Computed values

Compound & Space group & System & Method & Remark & Result \\
\hline
Rb2InAsI6 & R3 & at 1 GPa & MACE-MPA-0+D3(BJ) (machine-learned potential) & - & cell volume per atom 39.8 A^3/atom \\
trigonal CuGaSTe & No. 164 & - & r²SCAN+D3(BJ) & - & lowest q = 0 optical phonon frequency ν$_{opt}$ (minus sign if imaginary) 16.98 1/cm \\
YSc5WO12 & P1 & +1% biaxial strain in the (001) plane & DD-r²SCANH & - & calculated bandgap energy 5.37 eV \\
AlAsO4 & P21 & - & r2SCAN & - & calculated min. direct gap 5.060 eV \\
monoclinic YScS$_{3}$ & No. 12 & - & HSE06+D3(BJ) & doubtful & average electron effective mass 0.57 m₀ \\
CsCu3SSe & P3m1 & - & PET-OMAD-S (machine-learned potential) & without LO-TO splitting & highest Γ-point phonon frequency 407 1/cm \\
LaO & Fddd & - & HSE06 & doubtful: the average over energy may be far from the value at the Fermi level itself, and can even change the other way & DOS near E$_{F}$ (about ±0.4 eV) 0.271 states/eV per atom \\
orthorhombic Rb$_{2}$Cu$_{2}$HfS$_{4}$ & No. 21 & - & HSE06 & - & lowest q = 0 optical phonon frequency ν$_{opt}$ (minus sign if imaginary) 41.77 1/cm \\